First-principles data

Calculations on interstitial Ar in α-quartz GeO2 (P3121) (with the pure elements as reservoirs) with hybrid DFT (HSE06) (remark: a lower state may be missing; the guest may have taken a host atom's site; not checked against measurements) yield a formation energy at the VBM for charge state +2 of 0.50 eV.
Calculations on a substitutional Ba impurity at the Mo site (Ba_Mo) in 2H-MoSe₂ (growth conditions chosen to minimise the dopant's formation energy, chemical potentials of -4.64 eV (Ba) and -1.99 eV (Mo) referenced to the elements) with r2SCAN+rVV10 with HSE06 band edges (remark: not converged with the cell's size; not checked against measurements) yield a formation energy at the VBM for charge state 0 of 7.65 eV.
With r2SCAN with HSE06 band edges, we obtain for a substitutional Ru impurity at the Ba site (Ru_Ba) in rhombohedral TiBaO₃ (growth conditions chosen to minimise the dopant's formation energy, chemical potentials of 0 eV (Ru) and -5.1 eV (Ba) referenced to the elements) (remark: not checked against measurements) a formation energy at the VBM for charge state +4 of -4.81 eV, a formation energy at the VBM for charge state +3 of -2.94 eV, a formation energy at the VBM for charge state +2 of -1.65 eV, a formation energy at the VBM for charge state +1 of 0.38 eV, a formation energy at the VBM for charge state 0 of 2.94 eV and a formation energy at the VBM for charge state -2 of 9.76 eV.
Calculations on a substitutional Rh impurity at the Ga site (Rh_Ga) in cubic Al₃GaP₄ (P4̄3m, cubic) (ordered alloy, at the chemical-potential limit that minimizes the defect formation energy, μ_Rh = -1.3 eV and μ_Ga = -0.59 eV referenced to the elements) with r2SCAN with HSE06 band edges (remark: an unsure finite-size correction; not checked against measurements) yield a formation energy at the VBM for charge state -3 of 9.46 eV.
With r2SCAN+rVV10 with HSE06 band edges, we obtain for N on Sb's site in Al2SbAs (P-4m2) (an ordered alloy, in the growth that favours it most, with chemical potentials relative to the elements of -2.87 eV for N and 0 eV for Sb) (remark: not checked against measurements) a formation energy at the VBM for charge state 0 of 2.50 eV, a formation energy at the VBM for charge state -1 of 3.96 eV, a formation energy at the VBM for charge state -2 of 5.68 eV and an E_form (EF at midgap) of 2.50 eV.
Calculations on Ti in an interstitial position (Tiᵢ) in antimonselite (Sb₂Se₃) (dopant-favourable growth limit, μ_Ti − μ_Ti(elemental) = -2.97 eV) with r2SCAN+rVV10 with HSE06 band edges (remark: a lower state may be missing; not checked against measurements) yield a formation energy at the VBM for charge state +4 of -1.39 eV, a formation energy at the VBM for charge state +3 of -0.58 eV, a formation energy at the VBM for charge state +2 of 0.42 eV, a formation energy at the VBM for charge state +1 of 1.78 eV, a formation energy at the VBM for charge state 0 of 2.47 eV and a formation energy at the VBM for charge state -1 of 3.51 eV.
Calculations on Ag in an interstitial position (Agᵢ) in cubic Sc₂O₃ (dopant-favourable growth limit, μ_Ag − μ_Ag(elemental) = 0 eV) with r2SCAN with HSE06 band edges (remark: a lower state may be missing; the guest may have taken a host atom's site; not checked against measurements) yield a formation energy at the VBM for charge state -1 of 10.73 eV.
Calculations on C in an interstitial position (Cᵢ) in m-HfO₂ (each chemical potential set to the energy per atom of the pure element) with hybrid DFT (HSE06) (remark: a lower state may be missing; not checked against measurements) yield a formation energy at the VBM for charge state -2 of 13.44 eV.
With r2SCAN with HSE06 band edges, we obtain for Mo on Si's site in ZrSiO4 (I41/amd) (in the growth that favours it most, with chemical potentials relative to the elements of -2.09 eV for Mo and -5.06 eV for Si) (remark: not checked against measurements) a formation energy at the VBM for charge state +2 of -4.16 eV, a formation energy at the VBM for charge state +1 of -1.11 eV, a formation energy at the VBM for charge state 0 of 2.70 eV, a formation energy at the VBM for charge state -1 of 7.88 eV, a formation energy at the VBM for charge state -2 of 14.02 eV and a formation energy at the VBM for charge state -3 of 19.79 eV.
With r2SCAN with HSE06 band edges, we obtain for a substitutional Na impurity at the Zn site (Na_Zn) in cubic Zn₄SeS₃ (P4̄3m, cubic) (ordered alloy, at the chemical-potential limit that minimizes the defect formation energy, μ_Na = -1.93 eV and μ_Zn = -1.64 eV referenced to the elements) (remark: not checked against measurements) a formation energy at the VBM for charge state +1 of 1.88 eV, a formation energy at the VBM for charge state -1 of 2.18 eV and an E_form (EF at midgap) of 0.67 eV.
With r2SCAN+rVV10 with HSE06 band edges, we obtain for Pt in an interstitial position (Ptᵢ) in α-Bi₂Te₃ (dopant-favourable growth limit, μ_Pt − μ_Pt(elemental) = -0.6 eV) (remark: a lower state may be missing; the defect may not keep this charge in a larger cell; not checked against measurements) a formation energy at the VBM for charge state +3 of 1.39 eV and a formation energy at the VBM for charge state +1 of 1.43 eV.
Calculations on P in an interstitial position (Pᵢ) in tetragonal SnZn₂O₄ (P4₁22, tetragonal) (dopant-favourable growth limit, μ_P − μ_P(elemental) = -1.92 eV) with r2SCAN with HSE06 band edges + a hydrogenic model with r2SCAN's band mass (remark: a lower state may be missing; not checked against measurements) yield a formation energy at the VBM for charge state 0 of 6.02 eV.
Calculations on W on Ga's site in Ga7AlAs8 (F-43m) (an ordered alloy, on the 4a site with 4 As neighbours at a mean 2.46 Å, in the growth that favours it most, with chemical potentials relative to the elements of 0 eV for W and -0.75 eV for Ga) with r2SCAN with HSE06 band edges (remark: not checked against measurements) yield a formation energy at the VBM for charge state +3 of 2.48 eV, a formation energy at the VBM for charge state +1 of 1.87 eV, a formation energy at the VBM for charge state 0 of 2.82 eV, a formation energy at the VBM for charge state -1 of 4.12 eV and an E_form (EF at midgap) of 2.62 eV.
Calculations on Ni in an interstitial position (Niᵢ) in luzonite-type AlGa₃As₄ (atomically ordered alloy, growth limit most favourable to defect formation, nickel chemical potential of -0.35 eV measured from the element) with r2SCAN with HSE06 band edges (remark: a lower state may be missing; the defect may not keep this charge in a larger cell; not checked against measurements) yield a formation energy at the VBM for charge state -1 of 4.20 eV.
With r2SCAN with HSE06 band edges, we obtain for Si on Al's site in MgAl2O4 spinel (Fd-3m) (in the growth that favours it most, with chemical potentials relative to the elements of 0 eV for Si and -1.44 eV for Al) (remark: not checked against measurements) a formation energy at the VBM for charge state +1 of -3.77 eV, a formation energy at the VBM for charge state -1 of 10.20 eV and an E_form (EF at midgap) of -0.18 eV.
With hybrid DFT (HSE06), we obtain for K on In's site in InAl7N8 (Cm) (an ordered alloy, with the pure elements as reservoirs) (remark: not checked against measurements) a formation energy at the VBM for charge state -2 of 10.32 eV.
Calculations on a substitutional B impurity at the Te site (B_Te) in cubic CdMg₃Te₄ (P4̄3m, cubic) (ordered compound, μi set to the pure elements) with hybrid DFT (HSE06) (remark: a lower state may be missing; an unsure finite-size correction; not checked against measurements) yield a formation energy at the VBM for charge state +5 of 3.84 eV.
With r2SCAN with HSE06 band edges, we obtain for a substitutional La impurity at the Zn site (La_Zn) in cubic Zn₃MgSe₄ (P4̄3m, cubic) (ordered alloy, at the chemical-potential limit that minimizes the defect formation energy, μ_La = -3.31 eV and μ_Zn = -0.01 eV referenced to the elements) (remark: not converged with the cell's size; not checked against measurements) a formation energy at the VBM for charge state +1 of 0.04 eV, a formation energy at the VBM for charge state -1 of 5.87 eV and an E_form (EF at midgap) of 1.36 eV.
With hybrid DFT (HSE06), we obtain for a substitutional B impurity at the N site (B_N) in monoclinic Al₇ScN₈ (Cm, monoclinic) (ordered-alloy cell, site 2a, Al coordination number 4, mean distance to these Al atoms 1.94 Å, with elemental reference states as the atomic chemical potentials) (remark: an unsure finite-size correction; not checked against measurements) a formation energy at the VBM for charge state +6 of -2.50 eV.
Calculations on a substitutional Cr impurity at the Zn site (Cr_Zn) in orthorhombic ZnMgO₂ (Pmc2₁, orthorhombic) (ordered alloy, at the chemical-potential limit that minimizes the defect formation energy, μ_Cr = -1.46 eV and μ_Zn = 0 eV referenced to the elements) with r2SCAN with HSE06 band edges (remark: the host itself is unstable; the chemical potentials are unsure; not checked against measurements) yield a formation energy at the VBM for charge state +1 of -1.29 eV and a formation energy at the VBM for charge state 0 of 2.25 eV.
Calculations on a substitutional K impurity at the Hf site (K_Hf) in ZrHfO₄ (P1̄, triclinic) (ordered alloy, at the chemical-potential limit that minimizes the defect formation energy, μ_K = -2.19 eV and μ_Hf = -9.21 eV referenced to the elements) with r2SCAN with HSE06 band edges + a polaron self-interaction correction (remark: not checked against measurements) yield a formation energy at the VBM for charge state -2 of 8.54 eV.
Calculations on a substitutional Re impurity at the Mg site (Re_Mg) in tetragonal ZnMgSe₂ (P4̄m2, tetragonal) (ordered alloy phase, chemical potential of rhenium set to 0 eV and of magnesium to 0 eV, measured from their elemental values) with r2SCAN+rVV10 with HSE06 band edges + a polaron self-interaction correction (remark: not checked against measurements) yield a formation energy at the VBM for charge state 0 of 6.32 eV.
Calculations on a substitutional Y impurity at the Ge site (Y_Ge) in triclinic Ge₄SeS₃ (P1̄, triclinic) (ordered alloy, 2i site, 3 S neighbors at 2.44 Å on average, most favorable growth conditions for the defect, Δμ_Y = -5.18 eV, Δμ_Ge = 0 eV relative to the elements) with r2SCAN+rVV10 with HSE06 band edges (remark: not converged with the cell's size; not checked against measurements) yield a formation energy at the VBM for charge state +1 of 0.40 eV and an E_form (EF at midgap) of 1.21 eV.
With r2SCAN with HSE06 band edges, we obtain for interstitial Ar in tetragonal PbTiO3 (P4mm) (in the growth that favours it most, with chemical potentials relative to the elements of 0 eV for Ar) (remark: a lower state may be missing; the guest may have taken a host atom's site; not checked against measurements) a formation energy at the VBM for charge state +4 of 3.06 eV, a formation energy at the VBM for charge state +2 of 3.51 eV, a formation energy at the VBM for charge state 0 of 5.22 eV and an E_form (EF at midgap) of 5.22 eV.